DFT results

compound  system  functional  remark  slope of the formation energy with tensile biaxial strain in the (001) plane (charge -1, Fermi level at the valence band top) [meV/%]  slope of the formation energy with tensile strain under uniaxial stress along [100] (charge -1, Fermi level at the valence band top) [meV/%]
monoclinic hafnium oxide  silicon-titanium pair (Si_Hf–Ti_Hf), ground-state configuration in each charge state  hybrid DFT (HSE06)  the supercell may bias an open shell's anisotropy; not checked against measurements  139  11